Computed values

- CuIr in P-6m2: DFT-PBEsol formation enthalpy 0.14 eV atom⁻¹
- Al3Te4 in Fd-3m: r2SCAN+D4 (remark: doubtful: it includes the strain energy of another functional's geometry) formation enthalpy -0.38 eV atom⁻¹
- TlSbTe2 in R-3m: PET-OMat-S (machine-learned potential) formation enthalpy -0.23 eV atom⁻¹
- CaCu3V4O12 in Im-3: WC (remark: doubtful: it includes the strain energy of another functional's geometry) formation enthalpy -2.14 eV atom⁻¹